lone aluminum adatom at an A step on Al(111) whose edge has titanium in every second site | RPBE (remark: the same calculation in r2SCAN+rVV10 missed its lab check on barriers; probably depends on the cell's size; the slab's magnetism may be an artefact; the added element's arrangement is assumed) | migration barrier on the upper terrace, by hopping: 0.296 eV | step-descent barrier by hopping, from the upper step edge: 0.468 eV
hydroxylated α-quartz SiO$_2$(10$\bar{1}$0) with 7.6 vicinal silanol groups per nm², C atom (bonded to 3 H and Al; C-Al 1.96 Å) of intact adsorbed AlMe2Cl, areal coverage of 0.76 per square nanometer | r2SCAN ΔSCF on r2SCAN+rVV10 geometries (remark: not checked against measurements) | C 1s core-electron binding energy shift (ΔCEBE) relative to C attached to 3 H and Al in an isolated (CH3)2AlCl molecule: -0.96 eV | initial-state component of the C 1s core-level binding energy shift, referenced to C bonded to 3 H and Al in isolated gas-phase AlMe2Cl: -0.18 eV | final-state effect on the carbon 1s binding-energy shift relative to carbon bonded to 3 H and Al in gas-phase dimethylaluminium chloride: -0.78 eV
amorphous ternary oxide containing indium and zinc in a mole ratio of 5 to 1, In atom (neighbours O at 2.12, 2.15, 2.19, 2.21, 2.32 and 2.37 Å; nearest metal Zn at 2.99 Å), melt-quench model no. 4, without defects | r2SCAN (remark: not checked against measurements; a learned potential made the glass) | In 1s XPS binding energy shift (initial-state approximation) referenced to the mean of all In sites in the defect-free film: 0.16 eV
Y/H co-substituted polar orthorhombic ZrO$_2$, Y at 3.12% of the cation sublattice and H at 1.56% of the anion sublattice, fully relaxed, one Zr$_{31}$YO$_{63}$H SQS, uniform switching through the tetragonal P4_2/nmc structure | r2SCAN+rVV10 (remark: not checked against measurements) | barrier height for polarization switching: 40.0 meV per formula unit | E$_{reversed}$ − E$_{initial}$ (dopants fixed in place): 6.6 meV per formula unit | P$_s$ along c (ΔP/2): 51.4 μC/cm²
polar orthorhombic (Pca21) Hf$_{0.5}$Zr$_{0.5}$O$_2$ with N on 3.12% of the anion sites and compensating vacancies on 1.56% of the O sites, (001) film, biaxial strain ε = -2%, one quasi-random cation arrangement in a Hf$_{16}$Zr$_{16}$O$_{61}$N$_2$ cell | r2SCAN+rVV10 (remark: not checked against measurements) | one third of the trace of the static dielectric tensor at fixed strain: 21.3 | static dielectric constant normal to the film at fixed strain: 23.4 | one third of the trace of the optical dielectric tensor: 4.99 | ε$_{11}$^S (static, a = long axis): 18.8 | low-frequency dielectric constant along [010], clamped cell: 21.7 | static dielectric constant along the polar c axis at fixed strain: 23.4
bare TiN(100), surface Ti atom (bonded to 5 N, and to Cl of the adsorbate; level with the adsorbate-free surface's top heavy atom; one of 3 alike) beside intact adsorbed WOCl4, coverage 0.86 per nm² | r2SCAN+rVV10 | minimum Ti–N bond length: 2.10 Å | largest bond length d(Ti–N): 2.16 Å | length of the Ti-Cl bond to the adsorbed species: 2.43 Å
gas-phase reaction MoOCl4 + Si(OH)3(Si(OH)3) → MoO(Si(OH)3)Cl3 + SiCl(OH)3, second reactant: a molecular model of an oxygen vacancy, which is an Si-Si bond; surface modeled: silica | PW6B95-D3(BJ)//ωB97X-D3(BJ) (remark: not checked against measurements; a species has a lower, rearranged form) | heat of reaction ΔH at 298 K: -95.1 kJ mol⁻¹
amorphous ternary oxide containing indium and zinc in a mole ratio of 1 to 1, O atom (bonded to 2 In and 2 Zn at 2.00 to 2.21 Å), melt-quench model no. 7, without defects | r2SCAN with semicore states (remark: such values missed their lab check; a learned potential made the glass) | NQCC C_Q for ¹⁷O: 3.73 MHz
tantalum disilicide (P6$_2$22), freestanding NW (wire axis ∥ [2$\bar{1}$$\bar{1}$0], D = 1.07 nm), 30 atoms per unit cell, composition Ta$_{10}$Si$_{20}$ | r2SCAN | N$_{broken}$/N$_{bulk}$ for bonds no longer than 3.13 Å in the ideal cut: 23 % | fraction of undercoordinated atoms in the ideal bulk-cut structure: 73 %
reactant-side complex in the gas-phase protolytic ligand exchange ScBr$_3$ + (CH$_3$)$_3$CNH$_2$ → Sc((CH$_3$)$_3$CNH)Br$_2$ + HBr, total electron spin 0 | ωB97X-D3(BJ) | Sc–Br distance (bond broken in the reaction): 2.45 Å | Mayer bond order of the reaction's scissile Sc–Br bond: 1.04 | H–N distance (bond broken in the reaction): 1.02 Å | Mayer bond order of the reaction's scissile H–N bond: 0.95 | Sc–N separation for the bond created by the reaction: 2.24 Å | Mayer bond order for the scandium–nitrogen bond established in the course of the reaction: 0.46
theta-alumina, Mg on the Al site complexed with Ga on the Al site, charge 0, spin 1/2, on the Al site with 4 O at a mean 1.77 Å and the Al site with 6 O at a mean 1.93 Å, about C1 symmetry, nucleus: Al with 4 O at 1.73 to 1.82 Å, 1.82 Å from the atom with the most spin | HSE06 (remark: HSE06, which gave the structure, may spread the hole too far) | ²⁷Al quadrupolar coupling constant: 10.1 MHz | EFG asymmetry (V$_{xx}$ − V$_{yy}$)/V$_{zz}$: 0.38 | site spin magnetisation (Voronoi-cell integration): -0.004 electrons | site-projected net spin of s character (PAW sphere): -0.003 electrons | atomic p spin population ρ$_p$ (PAW sphere): -0.005 electrons | atomic d spin population ρ$_d$ (PAW sphere): 0.001 electrons
product adduct in the gas-phase ligand-exchange reaction of Al(CH$_3$)$_2$Cl with BCl$_3$ to give Al(CH$_3$)Cl$_2$ and BCl$_2$CH$_3$, total electron spin 0 | r2SCAN-D4//ωB97X-D3(BJ) (remark: not checked against measurements) | relative enthalpy ΔH at 298 K (isolated reactants taken as zero): -139.7 kJ mol⁻¹